DFT results

* Ta2Si (tantalum silicide) (I4/mcm), uniaxial strain ε = +2.4% along [100]: PBEsol (remark: without LO-TO splitting) ω_max(Γ) 443 cm-1
* AlGa2P2Sb (Cm), -1% biaxial strain in the (100) plane: PBEsol (remark: doubtful) mean high-frequency relative permittivity 11.70, n_avg (long-wavelength limit, mean over directions) 3.420
* Rb2FeBr4 (rubidium iron bromide) (I4/mmm): HSE06 (remark: not the ground state) largest single-site spin moment (m_max) 3.719 μ_B
* CdZnGeO4 (Imma): PBEsol incompressibility 146 GPa